transition-state theory on ωB97M-V//r²SCAN+rVV10 run on amorphous Ta2O5 film surface with an areal OH density of 4.7/nm², MoOCl4 adsorbed, 1.27 nm² supercell (remark: not checked against measurements; includes a surface proton's move; one patch of a glass that a learned potential made; the slab has a lower form) finished: Arrhenius activation energy for molecular desorption (250 °C) = 1.53 eV, log10(k_des/s⁻¹) for molecular desorption at 150 °C = -0.9, log10(k_des/s⁻¹) for molecular desorption at 250 °C = 2.6, log10(k_des/s⁻¹) for molecular desorption at 350 °C = 5.0, log10(k_des/s⁻¹) for molecular desorption at 450 °C = 6.7